Calculated properties

Compound; Symmetry; Functional; Result
hcp metallic silver; P63/mmc; r²SCAN; "axial strain εa (%) at a volume strain of 1% 0.34; percent change in lattice parameter c per 1% change in volume 0.32"
Li2 Mn1 O2; P-3m1; HSE06; "ion-clamped dielectric constant 3.44; optical refractive index 1.86; birefringence 0.039; sub-gap reflectivity R 0.090; electronic dipole polarizability 4.91 Å³ per formula unit"